Calculated properties

compound; symmetry; case; functional; remark; result
monoclinic HfO2; P2_1/c; (F_O–Zr_Hf) defect complex, charge 0, spin 1/2, on the O site with 3 Hf at a mean 2.08 Å, about C1 symmetry, nucleus: Hf with 7 O at 2.03 to 2.25 Å, 3.37 Å from the atom with the most spin; PBEsol on HSE06 geometries; -; Voronoi atomic spin population ρ 0.035 electrons
alpha-Al2O3; R-3c; (Y_Al–Y_Al) defect complex, charge +1, spin 1/2, about C1 symmetry, nucleus: Y with 9 O at 2.03 to 2.88 Å, part of the defect, 2.51 Å from the atom with the most spin; r2SCAN on HSE06 geometries; -; Voronoi atomic spin population ρ -0.004 electrons
ordered Hf0.5Zr0.5O2; Pc; point defect Au_Hf, polar orthorhombic phase, Hf and Zr in alternate (001) planes, charge -2, spin 1/2, about C1 symmetry, nucleus: Au with 4 O at 2.09 to 2.24 Å, part of the defect and with the most spin; PBEsol on HSE06 geometries; -; Voronoi atomic spin population ρ 0.490 electrons
bixbyite In2O3; Ia-3; Ti on In's site next to interstitial O, charge +2, spin 1/2, on the In site with 6 O at a mean 2.19 Å, about C1 symmetry, nucleus: In with 6 O at 2.13 to 2.24 Å, 4.94 Å from the atom with the most spin; HSE06; -; Voronoi atomic spin population ρ 0.000 electrons
Si; -; (Se_Si–Sn_Si) defect complex, charge +1, spin 1/2, about C3v symmetry, nucleus: Si with 4 Si at 2.35 to 2.36 Å, 8.15 Å from the atom with the most spin, mean of 3 alike; DD-PBE0 on HSE06 geometries; probably depends on the cell's size; Voronoi atomic spin population ρ 0.003 electrons
C; Fd-3m; (N_C–v_C) defect complex, charge 0, spin 1/2, about Cs symmetry, nucleus: C with 4 C at 1.53 to 1.55 Å, 2.42 Å from the atom with the most spin, mean of 2 alike, the lower in isotropic coupling's size of 2 such; r2SCAN on HSE06 geometries; may be spin-contaminated; Voronoi atomic spin population ρ 0.039 electrons
baddeleyite (ZrO2); -; point defect Os_Zr, charge 0, spin 1, about C1 symmetry, nucleus: Zr with 7 O at 2.06 to 2.33 Å, 3.36 Å from the atom with the most spin; HSE06; -; "Voronoi atomic spin population ρ 0.002 electrons; integrated s spin density inside the atomic PAW sphere 0.003 electrons; integrated p spin density inside the atomic PAW sphere 0.001 electrons; Nd↑ − Nd↓ in the atom's PAW sphere 0.001 electrons"
hexagonal La2O3; P-3m1; Cr on La's site, charge 0, spin 3/2, about Cs symmetry, nucleus: Cr with 4 O at 1.86 to 1.94 Å, part of the defect and with the most spin; PBEsol on HSE06 geometries; -; Voronoi atomic spin population ρ 2.660 electrons
4H-SiC; -; (Mg_Si–P_C) defect complex, 4H polytype, charge +1, spin 1, on the quasi-cubic site of C and the quasi-cubic site of Si, about Cs symmetry, nucleus: Si with 4 C at 1.85 to 1.88 Å, 1.85 Å from the atom with the most spin, mean of 2 alike, the lower in isotropic coupling's size of 2 such; PBEsol on HSE06 geometries; -; Voronoi atomic spin population ρ 0.005 electrons
hafnon (HfSiO4); -; (Al_Si–Y_Hf) defect complex, charge -1, spin 1/2, about Cs symmetry, nucleus: Hf with 8 O at 2.09 to 2.26 Å, 2.26 Å from the atom with the most spin; r2SCAN on HSE06 geometries; -; Voronoi atomic spin population ρ -0.011 electrons
wurtzite GaN; P63mc; F on N's site next to Mn on Ga's site, charge +2, spin 2, about Cs symmetry, nucleus: F with 3 Ga at 2.17 to 2.22 Å and 1 Mn at 2.29 Å, part of the defect, 2.29 Å from the atom with the most spin; r2SCAN on HSE06 geometries; -; Voronoi atomic spin population ρ 0.060 electrons
beta-Si3N4; P6_3/m; (B_Si–Mg_Si) defect complex, charge 0, spin 1/2, about C1 symmetry, nucleus: Si with 4 N at 1.70 to 1.85 Å, 1.85 Å from the atom with the most spin; DD-PBE0 on HSE06 geometries; -; Voronoi atomic spin population ρ -0.003 electrons